Calculated properties

h-BN-like bulk Al0.75Sc0.25N (layers kept flat) with 4.17% cation-site Ca and 4.17% anion-site O substitution, cell and ions relaxed to zero stress, single Al34Sc12Ca2N46O2 SQS cell
functional: r²SCAN
remark: not checked against measurements
total energy difference with respect to the wurtzite phase: 135.0 meV per formula unit

Pt in place of one Si atom 5.0 Å below the Si/Ti-terminated TiSi(210) surface, axes b < c < a
functional: rev-vdW-DF2
remark: this method missed its lab check on pure metals
substitution energy E_sub (Pt on the Si site, elemental solid reference states): 0.48 eV

hydroxylated rutile SnO2(110), with 4.7 terminal OH and 4.7 bridging OH per nm², ordered monolayer of the silanetriol C8H20O3Si (O-H* + R-Si(OH)3 → O-Si(OH)2R* + H2O, R = octyl), packing density 4.66 molecules/nm², 2 per supercell
functional: rev-vdW-DF2
remark: this kind of calculation missed its lab check; sensitive to the slab's thickness; such tilts were far too large; the silanes aren't cross-linked
mean tilt angle θ of the tails relative to the surface normal: 15.5 °

hydroxylated α-Al2O3(0001), with 15.3 bridging OH per nm², Mg atom (bonded to 2 C, and to 3 O of the surface) of intact adsorbed Mg(EtCp)2, coverage 0.73 per nm²
functional: r²SCAN on r²SCAN+rVV10 geometries
remark: partly dissociated, with a bond stretched by over 18%
initial-state Bader charge of Mg (no core hole): 1.66 e
q_Bader(Mg) with the core hole (hole charge included): 2.07 e
Bader electrons gained by the adsorbate upon core-hole creation (overestimates the charge transfer): 0.16

AlMe2(OiPr) adsorbed on Ge(100)-(2×1), with one OH and one H on each dimer, and every OH on the same side of the row, adsorbed without dissociation, 0.78/nm²
functional: rev-vdW-DF2//r²SCAN+rVV10
remark: not checked against measurements; counts from the monomer, though the vapour can be largely dimers
adsorption energy E_ads (negative = exothermic): -1.73 eV

Zn at the (11-21)[1-100] symmetric tilt grain boundary in hcp Ru, substituting for Ru, 2.39 solute atoms per nm²
functional: r²SCAN + Landauer transport
remark: this method missed its lab check on pure metals' clean boundaries; may not be converged
excess specific resistance relative to the clean boundary: 0.121 fΩ m²
specific resistance: 0.517 fΩ m²
R̄: 44.8 %
ballistic Landauer conductance per unit area: 0.8655 ×10¹⁵ S/m²

the gas-phase oxygen transfer RhCl(PF3)2 + N2O → RhOCl(PF3)2 + N2
functional: transition-state theory with Eckart tunneling on r²SCAN-D4//ωB97X-D3(BJ)
remark: the same calculation in ωB97M-V missed its lab check on rates; spin-contaminated; a lower saddle may exist; needs a change of spin, so may be far slower; a far lower saddle may exist
log10 of the high-pressure-limit rate constant (cm³ molecule⁻¹ s⁻¹) for the singlet pathway at 100 °C: -29.9
log10 of the high-pressure-limit rate constant (cm³ molecule⁻¹ s⁻¹) for the singlet pathway at 200 °C: -26.3
log10 of the high-pressure-limit rate constant (cm³ molecule⁻¹ s⁻¹) for the singlet pathway at 300 °C: -23.8
log10 of the high-pressure-limit rate constant (cm³ molecule⁻¹ s⁻¹) for the singlet pathway at 400 °C: -22.1

BAs (boron arsenide) (F-43m, cubic), under [100] uniaxial compressive stress
functional: r²SCAN
remark: not checked against measurements
ideal strength in compression (first peak of true stress vs. strain): 35.0 GPa
compressive engineering strain at peak stress: 24 %
ideal strength to Young's modulus ratio: 0.133

HfSiO4 (hafnium silicate) (I41/amd, tetragonal), Ti(Hf) center, net magnetization 1 μB (q = +1), 0 μB (q = 0)
functional: DD-r²SCAN + one-dimensional multiphonon theory with HSE06 coupling
remark: the carrier changes its orbital on the way; from an extrapolated curve; such values missed their lab check badly, and real capture can be far faster
direct non-radiative multiphonon capture cross-section for holes at room temperature, defect initially in charge state 0: 1.8e-15 cm²

H-terminated 4H-SiC(11-20), reaction AlCH3(g) + H* → AlH(CH3)* (insertion in a surface bond) at a surface Si atom, cell area 1.07 nm²
functional: r²SCAN+rVV10
remark: not checked against measurements
adsorption energy prior to reaction (negative values indicate binding): -0.44 eV
energy change on forming the product from the separated reactants: -1.29 eV

Ti (titanium) (P63/mmc, hexagonal), S diffusing interstitially
functional: r²SCAN
remark: not checked against measurements
activation barrier for 3D migration neglecting zero-point vibrational energy: 1.54 eV
zero-point-corrected energy barrier to three-dimensional migration: 1.52 eV

baddeleyite (zirconia), Ge(Zr)–Ge(Zr) complex, charge +1, spin 1/2, about Ci symmetry, nucleus: Zr with 7 O at 2.04 to 2.29 Å, 4.81 Å from the atom with the most spin, mean of 2 alike
functional: PBEsol on HSE06 geometries
remark: the isotropic part lacks core polarization
⁹¹Zr anisotropic hyperfine coupling constant b (A∥ = a + 2b): -0.04 MHz

the gas-phase protolysis SiCl2(CH3)(N(CH3)2) + HCl → SiCl3N(CH3)2 + CH4
functional: ωB97M-V//ωB97X-D3(BJ)
reaction enthalpy ΔHr (298 K): -81.5 kJ mol⁻¹
reaction Gibbs free energy (T = 100 °C, p = 1 bar): -78.2 kJ mol⁻¹
reaction Gibbs free energy (T = 200 °C, p = 1 bar): -77.1 kJ mol⁻¹
reaction Gibbs free energy (T = 300 °C, p = 1 bar): -75.7 kJ mol⁻¹
reaction Gibbs free energy (T = 400 °C, p = 1 bar): -74.2 kJ mol⁻¹

intermediate 3 for Si-O bond breaking by aqueous F⁻ in the SiO2 model cluster Si(OSiH3)F2-OSiH3, 2 further explicit waters, etchant at 1 mol/L, associative path; at this point: adduct
functional: B3LYP-D4/C-PCM
silicon–oxygen separation along the bond to the leaving group: 1.966 angstrom

the gas-phase reaction WF6 + Si(OH)(OSiH3)3 → W(OH)F5 + SiF(OSiH3)3, second reactant: a molecular model of a lone silanol; surface modeled: silica
functional: CCSD(T)//ωB97X-D3(BJ)
remark: not checked against measurements
reaction enthalpy ΔHr (298 K): -25.9 kJ mol⁻¹

clean C54-TiSi2(001), F atom (bonded to Ti of the surface) of reacted CF (split into C (on Si and Ti) and F (on Ti)), adsorbate coverage of 0.64 per nm²
functional: r²SCAN+rVV10
remark: the thin slab distorts; the surface is metastable, as it has a lower form; other products may be lower
F–Ti bond length to the surface: 1.80 angstrom
height relative to the topmost heavy atom of the surface before adsorption: 1.9 angstrom

bare monoclinic WO3(001), etch step *W + *OH + HF(g) → *W-F + H2O(g) (HF turning OH into H2O; once the site has reacted with 1 HF), 1.08 nm² cell
functional: rev-vdW-DF2//r²SCAN+rVV10
remark: not checked against measurements
pre-reaction adsorption energy, negative for a bound state: -0.74 eV
overall reaction energy, separated reactants to separated products: 1.27 eV
energy of the separated products relative to the separated reactants, at the most favourable site found: 0.08 eV
reaction energy from the separated reactants to the adsorbed products, before desorption: -0.78 eV

monoclinic hafnium oxide (P21/c, monoclinic), V(O)–C(O) complex, 4-fold Hf-coordinated O site (mean distance 2.20 Å) and 3-fold Hf-coordinated O site (mean distance 2.08 Å), total magnetic moment 1 μB for q = +1 and 0 μB for q = 0
functional: DD-r²SCAN
remark: one charge is never the lowest (negative U); such barriers missed their lab check, and real ones can be far lower
classical e⁻ capture barrier (CCD curve crossing, q_initial = +1): 1.69 eV
ΔEb for e⁻ capture (Marcus), initial charge state +1: 1.68 eV

bilayer of boron phosphide on WSSe (Se-W-S from the bottom) in AbA Bc stacking, stacking listed bottom to top, anions in uppercase, layers strained to a common in-plane lattice constant
functional: optB86b-vdW
remark: not checked against measurements; sensitive to the choice of valence shells
vertical distance between the nearest atomic planes of adjacent layers: 3.284 angstrom

Ir (iridium) (Fm-3m, cubic), (111) cleavage through a layer of substitutional Li on Ir sites, 3.91 Li atoms/nm² (1 per 4 primitive surface cells), charge-neutral supercell, cleaved between atomic layers 2.22 Å apart
functional: PBEsol on rescaled r²SCAN geometries
remark: the same calculation in r2SCAN missed its lab check
change in relaxed cleavage energy per lithium atom (energy of segregation from the crystal to the cleaved surface, negative means embrittlement): -0.07 eV
relative change in relaxed cleavage energy compared with the pristine crystal: -0.9 %

a-In–Ga–Zn–O with cation ratio In:Ga:Zn = 4:2:3, Zn atom (bonded to 5 O; 3.94 Å from the defect) at an O vacancy with one H 3.7 Å away (charge -1; as H on metal; the missing O was bonded to 1 In, 1 Ga and 2 Zn; the metals nearest to the vacant site are Zn at 1.6 Å, In at 2.0 Å, In at 2.2 Å, Zn at 2.3 Å and Ga at 3.0 Å)
functional: r²SCAN
remark: not checked against measurements; a learned potential made the glass; it may ionize in a larger cell; metals trap two of the electrons, and in HSE06 such forms are almost never as stable as charge +1; without the cell's charged background, about 0.2 eV higher per unit of positive charge; with the core hole its sign may differ
initial-state zinc 1s core-electron binding energy minus its mean value in the film without defects: 0.02 eV
ΔEB(Zn 1s, initial state) with respect to the same site in the defect-free cell: 0.00 eV

hydroxylated β-Ga2O3(010) slab with a terminal OH density of 5.8 nm⁻² and a bridging OH density of 5.8 nm⁻², etch step *Ga + *OH + HF(g) + H2O(g) → *Ga-F + H2O(g) + H2O(g) (HF turning OH into H2O, with H2O as the proton's relay), cell area 1.37 nm²
functional: rev-vdW-DF2//r²SCAN+rVV10
remark: not checked against measurements
combined adsorption energy E_ads of both molecules in the pre-reaction complex (negative if favourable): -1.25 eV
overall reaction energy (isolated reactants to isolated products): 0.13 eV
ΔE on going from isolated reactants to isolated products at the preferred site among those tested: -0.38 eV
reaction energy from separated reactants to adsorbed products: -1.66 eV

the aqueous cleavage of the Si-N bond of Si(OSi(OH)3)(OH)2-NHSiH3 (a cluster model of nitride with silica on it) by F⁻ with NH4⁺, 3 further explicit waters, etchant at 1 mol/L, its parts already together, associative path
functional: ωB97M-V/SMD//B3LYP-D4
remark: this method missed its lab check; the change with temperature is unreliable; ωB97M-V's Si-N barriers are far below those from measured etch rates
ΔG‡(80 °C, largest rise from reactants or any earlier minimum): 51.5 kJ mol⁻¹
log10 of the per-bond transition state theory rate in s⁻¹ at 80 °C with 1 M preformed etchant complex: 5.2

hydroxylated bixbyite In2O3(111), with 3.4 bridging OH per nm², reaction (O)2InMe* + H2O → (O)2In(OH)* + CH4 (co-reactant's ligand exchange; following O-H* + InMe3 → O-InMe2* + CH4 and then O-H* + O-InMe2* → (O)2InMe* + CH4; the grafted In is bonded to three O of the surface), 1.78 nm² cell
functional: transition-state theory on RPBE//r²SCAN+rVV10
remark: r2SCAN+rVV10 missed its lab check on barriers; the barrier may be largely the molecule's release from another site
log10 of the gas-surface reaction rate in s⁻¹ per free site at a reactant gas pressure of 1 Torr and 100 °C: -14.7
log10 of the gas-surface reaction rate in s⁻¹ per free site at a reactant gas pressure of 1 Torr and 200 °C: -11.1
log10 of the gas-surface reaction rate in s⁻¹ per free site at a reactant gas pressure of 1 Torr and 300 °C: -8.8
log10 of the gas-surface reaction rate in s⁻¹ per free site at a reactant gas pressure of 1 Torr and 400 °C: -7.1

amorphous In-Ga-Zn oxide (In:Ga:Zn = 2:3:1), In atom (bonded to 5 O; to 7 O without the defect; 3.70 Å from the defect) at an O vacancy (charge +2; the missing O was bonded to 1 In, 2 Ga and 1 Zn; nearest metals In at 2.0 Å, Ga at 2.0 Å, Zn at 2.2 Å, Ga at 2.4 Å and Ga at 3.4 Å)
functional: r²SCAN
remark: not checked against measurements; a learned potential made the glass; includes a lasting rearrangement of the glass; without the cell's charged background, about 0.2 eV higher per unit of positive charge; with the core hole its sign may differ
initial-state indium 1s core-electron binding energy minus its mean value in the film without defects: 0.23 eV
ΔEB(In 1s, initial state) with respect to the same site in the defect-free cell: 0.32 eV

Mo(110), with half a layer of O in threefold hollows (2×1), then modified (added F: 7.2 per nm²), recoil ejection of MoO from the surface, kick along the outward normal to the group MoO as a whole with ligands that it shared with its neighbours, which has 10 Mo-Mo, 1 Mo-F, 1 Mo-O and 2 O-Mo bonds to the surface and whose Mo lies 1.42 Å below the highest atom, 1.12 nm² cell at 0 K, one trajectory after a recoil of 15.35 eV
functional: r²SCAN molecular dynamics
potential energy change at 10.19 fs: 2.61 eV
potential energy change at 22 fs: 3.67 eV
potential energy change at 36.86 fs: 5.80 eV
potential energy change at 50.81 fs: 7.00 eV
potential energy change at 65.5 fs: 6.49 eV
potential energy change at 84.01 fs: 8.50 eV

zinc-blende ZnSe, V(Zn)–V(Zn) complex, ground-state configuration in each charge state
functional: HSE
remark: not checked against measurements
lowest of the three principal elastic dipole components, charge -2, Fermi level pinned to the VBM (positive = lattice dilation): -9.4 eV
elastic dipole P_mid (intermediate eigenvalue, positive for outward expansion of the crystal), charge -2, EF = VBM: -3.3 eV
largest elastic dipole eigenvalue at charge -2, Fermi energy at the valence-band maximum (positive if the lattice expands): -2.0 eV

layered hexagonal ZnO alloyed with Li and Sc (16.7% and 16.7% of the cation sublattice, respectively), flat layers imposed, cell and ions relaxed to zero stress, single Zn32Li8Sc8O48 SQS cell
functional: r²SCAN+rVV10
mean Zn charge state from Bader partitioning, positive for electron loss: 1.30 e
mean Li charge state from Bader partitioning, positive for electron loss: 0.90 e
mean Sc charge state from Bader partitioning, positive for electron loss: 2.04 e
mean O charge state from Bader partitioning, positive for electron loss: -1.36 e

reaction AlH(CH3)2* → AlH(CH3)* + CH3* on Al-terminated θ-CuAl2(001) precovered with 3.8 (Cp) per nm², supercell area of 1.83 nm²
functional: harmonic transition-state theory on optB88-vdW//rev-vdW-DF2
remark: the same calculation in rev-vdW-DF2 missed its lab check on clean surfaces' barriers; the barrier may be far too high, as the path may not begin at the reactant's lowest pose; the saddle has no imaginary mode on a rigid slab; the surface itself rearranges; the layer rearranges into a higher form than its reference, and a lower one may exist; the search may have missed a lower arrangement of the layer
log10 of the unblocked reaction probability per gas-surface encounter at 300 °C (no blocking by the layer): -10.3

the reaction Al(CH3)2Cl* → Al(CH3)Cl* + CH3* on Al/Ni-terminated NiAl(110) precovered with 22.4 Ni per nm², 0.94 nm² cell
functional: optB88-vdW//rev-vdW-DF2
remark: the same calculation in rev-vdW-DF2 missed its lab check on clean surfaces' barriers; the surface itself rearranges; the program warned about an electronic state; the layer rearranges into a higher form than its reference, and a lower one may exist
forward barrier Ea,fwd, referenced to the adsorbed reactant: 0.25 eV

amorphous HfO2 on an amorphous In3GaZn2O8 substrate, Hf atom (bonded to 6 O at 2.05 to 2.14 Å; 2.3 Å from the defect's centre; 1.2 Å into the amorphous HfO2 from the interface) at an O vacancy (charge +2; 0.7 Å into the amorphous In3GaZn2O8 from the interface) in a stack
functional: HSE06 ΔSCF
remark: atoms' shifts narrowly missed their lab check; one small model of the interface; the frozen core made Hf's shifts 21% too large in test molecules
Hf 4f binding energy shift relative to the average inside the defect-free amorphous HfO2: 0.43 eV

gaseous TaF4(OiPr), name: tetrafluoro(isopropoxo)tantalum
functional: binary-encounter-Bethe (BEB) theory on Hartree-Fock orbitals with an ωB97M-V threshold
remark: not checked against measurements
ionization rate constant Kiz for Maxwellian electrons at Te = 2 eV: 6e-17 m³/s
ionization rate constant Kiz for Maxwellian electrons at Te = 3 eV: 8.4e-16 m³/s
ionization rate constant Kiz for Maxwellian electrons at Te = 5 eV: 8.8e-15 m³/s